Computed values

hybrid DFT (HSE06) gives the (110) face of monoclinic AgGeO5Ta [C2/c, #15] (outermost layer O, subsurface AgGe, from the bulk band edges) an ionization energy of 7.5 eV.
hybrid DFT (HSE06) gives the (1-11) face of triclinic Au2F8Sn [P-1, #2] (outermost layer F, subsurface F and AuF, from the bulk band edges) an ionization energy of 9.7 eV.
DFT (r2SCAN) gives the (10-14) surface of GdAlO3 [R-3c] (ending in O over GdAlO, from the bulk band edges) an ionization energy of 7.1 eV.
r2SCAN+U predicts that the (0001) surface of ilmenite NiTiO3 [R-3] (ending in Ni over 3 O, from the bulk band edges) has an ionization energy of 5.7 eV.
hybrid DFT (HSE06) predicts that the (010) face of monoclinic (H3O)Al(H5O2)F5·2H2O [Pc, #7] (outermost layer half a layer of H4F2, subsurface 2 H, from the bulk band edges) has an ionization energy of 9.6 eV.
hybrid DFT (HSE06) predicts that the (10-10) face of hexagonal AlInO3 [P63/mmc, #194] (outermost layer AlO2, subsurface In2O2, from the bulk band edges) has an ionization energy of 7.0 eV.
r2SCAN+rVV10 gives the (010) face of monoclinic Mg2Te3Zn [Cc, #9] (outermost layer MgZnTe2, subsurface MgTe, from the bulk band edges) an ionization energy of 5.9 eV.
hybrid DFT (HSE06) gives the (11-1) face of monoclinic Cu2HgS3SiTe [Cm, #8] (outermost layer half a layer of Hg, subsurface S, from the bulk band edges) an ionization energy of 5.3 eV.